First-principles data

formula & space group & system & experiment & functional & remark & result \\
\hline
In5As4Sb & Imm2 & (100) slab, 8.7 Å film & - & HSE06 & - & computed smallest direct gap 1.404 eV \\
Mg3CuAl3Ge2 & P31m & - & - & LDA & - & density of states within about 0.4 eV of the Fermi level 0.273 states/eV per atom \\
GaAl3As2P2 & Pm & - & - & PET-OMAD-S+D3(BJ) (machine-learned potential) & - & volume 21.0 Å³/atom \\
MnFeNi2 & P4/mmm & Co substituting for Ni, 1 in 16 & - & r2SCAN & - & density of states within about 0.4 eV of the Fermi level 0.680 states/eV per atom; spin polarisation near the Fermi level -4.25 %; net spin moment of the cell 0.674 μB; largest spin moment on one atom 3.415 μB \\
PdTl2 & I4/mcm & (101) slab, 6.5 Å film & - & HSE06 & doubtful: it includes the strain energy of another functional's geometry & surface energy 0.51 J/m2 \\
RhNi3 & Pm-3m & - & - & rVV10 & - & volume 12.1 Å³/atom \\
Ta2NbAl2 & - & (100) film, about 14 Å thick (on the ordered crystal's own axes), with In for the outermost Al & - & r2SCAN & - & computed band gap 0.00 eV \\
InSb2AlAs4 & I-4 & - & - & PBEsol+D3(BJ) & doubtful: it includes the strain energy of another functional's geometry & formation energy 0.23 eV/atom \\
ScHf3C2S2 & P3m1 & (11-20) slab, 8.4 Å film & - & HSE06 & - & computed band gap 0.00 eV \\
Y2Ga6As3N5 & Amm2 & - & - & r2SCAN & - & density of states within about 0.4 eV of the Fermi level 0.045 states/eV per atom \\
Ti4Ru3Ag & Fmmm & - & - & r2SCAN & - & density 8.305 g/cm³; mean distance to the nearest neighbour 2.670 Å; lattice constant a 6.245 Å; lattice constant b 8.802 Å; lattice constant c 17.54 Å; mean distance from Ag to its 8 nearest neighbours 2.709 Å \\
K2Mg2CuAgSe4 & P-1 & - & - & LDA & doubtful: it includes the strain energy of another functional's geometry & formation energy -0.88 eV/atom \\
BaYAg2 & P4/mmm & (110) slab, 5.3 Å film & - & PBEsol & - & density of states within about 0.2 eV of the Fermi level 1.089 states/eV per atom \\
Ta4PtNi & - & (101) film, about 8 Å thick, with Co for the outermost Ni & - & PBEsol & - & mean distance to the nearest neighbour 2.526 Å; height between the outermost atoms 6.305 Å; distance from a replaced site to the nearest atom of the rest of the film 2.430 Å \\
sodium metaniobate & R3c & - & NaNbO3 (Pbcm): band gap 3.4 eV (photoconductivity) & GW (G0W0@r2SCAN) & - & computed band gap 4.45 eV \\
MgHg4Zn3S8 & P3m1 & point defect Zn_Hg^0 (site 2 of 4), 48-atom cell, from the pure elements & - & HSE06 & doubtful: it includes the strain energy of another functional's geometry & formation energy -1.56 eV \\